FePtSi (P63/mmc) / DFT-PBEsol (remark: without LO-TO splitting) / maximum zone-center phonon frequency (no LO-TO splitting): 344 cm⁻¹
C18H10Cl2Sb2O4 (P21/c) / rVV10 (remark: without LO-TO splitting) / maximum zone-center phonon frequency (no LO-TO splitting): 3222 cm⁻¹
plutonium (Fddd), +2.4% biaxial strain in the (010) plane / MACE-MPA-0 (machine-learned potential) (remark: without LO-TO splitting) / maximum zone-center phonon frequency (no LO-TO splitting): 154 cm⁻¹
PbZrP2O8 (C2/m) / SevenNet-0 (machine-learned potential) (remark: without LO-TO splitting) / maximum zone-center phonon frequency (no LO-TO splitting): 1116 cm⁻¹
ScGaN2 (R-3m), on the lattice of InGaN2 / SevenNet-0 (machine-learned potential) (remark: without LO-TO splitting) / maximum zone-center phonon frequency (no LO-TO splitting): 570 cm⁻¹
Sr2MgPd4Sb3 (P-4m2) / PET-MAD-S 1.6 (machine-learned potential) (remark: without LO-TO splitting) / maximum zone-center phonon frequency (no LO-TO splitting): 228 cm⁻¹
Nb2WS2Se4 (P3m1) / GFN1-xTB (tight binding) (remark: without LO-TO splitting) / maximum zone-center phonon frequency (no LO-TO splitting): 431 cm⁻¹
Ba4Zr3Se10 (I4/mmm) / MACE-MPA-0 (machine-learned potential) (remark: without LO-TO splitting) / maximum zone-center phonon frequency (no LO-TO splitting): 224 cm⁻¹